Computed values

According to r²SCAN+rVV10, Ba2SnGeN [P21/m, monoclinic] has a principal EFG component V_zz at the N site of 3.61 ×10²¹ V/m², an asymmetry parameter of the electric field gradient at N of 0.50, a modulus of the nitrogen nuclear quadrupole coupling e²Qq/h of 1.79 MHz and a highest zero-field quadrupole resonance frequency of the N nuclei of 1.56 MHz.

At the HSE06 level, LaCeZn2As2O2 [P4mm, tetragonal] shows a calculated minimum direct band gap of 1.32 eV.